Calculated properties

RPBE predicts that a (110) slab of Pd$_3$Ag$_4$ (Immm, orthorhombic) (remark: on (110), next to Ag and Pd) has a RPBE activation energy for O$_2$ dissociation from the gas phase of 0.86 eV, a RPBE dissociative adsorption energy of O$_2$ (adjacent fragments) of -0.07 eV and a RPBE transition-state energy for O$_2$ dissociation of 0.86 eV.
RPBE gives a (123) slab of Pd$_6$Ag$_5$Sb (Immm, orthorhombic) (remark: on (123), next to Ag and Pd) a RPBE activation energy for O$_2$ dissociation from the gas phase of 0.76 eV, a RPBE dissociative adsorption energy of O$_2$ (adjacent fragments) of -0.28 eV and a RPBE transition-state energy for O$_2$ dissociation of 0.764 eV.
RPBE predicts that a (0001) slab of covellite copper monosulfide (remark: on the Cu side of (0001), next to Cu and S) has a RPBE activation energy for O$_2$ dissociation from the gas phase of 0.86 eV and a RPBE dissociative adsorption energy of O$_2$ (adjacent fragments) of -0.88 eV.
the study of a molecule's splitting in DFT (RPBE, on a path from the gas that only a learned potential relaxed) predicts that a (110) slab of B2 ScCu (Pm-3m, cubic) (remark: on (110)) has a RPBE activation energy for O$_2$ dissociation from the gas phase of 0.00 eV.
RPBE gives a (100) slab of B1 niobium monocarbide (remark: on (100), with the saddle 1.36 eV below the gas) a RPBE activation energy for O$_2$ dissociation from the gas phase of 0.00 eV.
RPBE gives the (001) surface of Pd4B (C2/c) (remark: on (001), next to Pd) a RPBE activation energy for O$_2$ dissociation from the gas phase of 0.30 eV.
RPBE predicts that a (010) slab of Cu$_8$As (Cmcm, orthorhombic) (remark: on the Cu side of (010), nearest to Cu) has a RPBE activation energy for O$_2$ dissociation from the gas phase of 0.00 eV.
RPBE predicts that a (010) slab of Ag$_3$CdIn (P2$_1$/m, monoclinic) (remark: on (010), with the saddle 0.04 eV below the gas) has a RPBE activation energy for O$_2$ dissociation from the gas phase of 0.00 eV.